Calculated properties

A sheet of MoSeTe [P63mc] (2 layers) was studied in DFT (LDA), where its cleavage energy equals 0.30 J/m².
Cu incorporated on the Fe sublattice in BaFeF4 [Cmc21] (sublattice concentration 1/4) was studied in DFT (PBEsol), where its net spin moment of the cell equals 13 μB and its largest spin moment on one atom equals 3.747 μB.
The (0001) face of covellite copper(II) sulphide (film 13.7 angstroms in thickness) was studied in BLYP, where its density of states within about 0.2 eV of the Fermi level equals 0.259 states/eV per atom.
Within DFT (PBEsol), Pb incorporated on the Mg sublattice in Mg2WB6 [P6/mmm] (sublattice concentration 1/8) is found to have a lattice constant a of 3.029 Å, a lattice constant c of 10.75 Å, a mean distance from the doped site to its 12 nearest neighbours of 2.654 Å and a change in volume per atom of 3.696 %.